Simulation summary

| Compound | Symmetry | System | Theory | Remark | Isotropic hyperfine parameter a(⁶⁹Ga) [MHz] | Ga-69 dipolar hyperfine constant A_dip (A∥ = A_iso + 2A_dip) [MHz] |
|---|---|---|---|---|---|---|
| wurtzite GaN | P63mc | Ca_Ga-In_Ga complex, charge +1, spin 1, about Cs symmetry, nucleus: Ga with 4 N at 1.93 to 1.95 Å, 4.67 Å from the atom with the most spin, mean of 2 alike | PBEsol on HSE06 geometries | the isotropic part lacks core polarization | -6.80 | 1.08 |
| monoclinic Ga2O3 | - | Ta_Ga, charge +1, spin 1/2, on the Ga site with 6 O at a mean 2.00 Å, about Cs symmetry, nucleus: Ga with 6 O at 1.91 to 2.08 Å, 3.14 Å from the atom with the most spin, mean of 2 alike | PBEsol on HSE06 geometries | sensitive to the k-mesh; the isotropic part lacks core polarization | 495 | 2.32 |
| zinc-blende GaAs | F-43m | Ga on As's site next to Ga on As's site, charge +1, spin 1/2, about Cs symmetry, nucleus: Ga with 3 As at 2.45 to 2.54 Å and 1 Ga at 2.56 Å, 5.14 Å from the atom with the most spin | r2SCAN on HSE06 geometries | the ground state is unsure; the isotropic part lacks core polarization; in a test radical the isotropic part was over 25% off the all-electron value | -23.4 | -2.28 |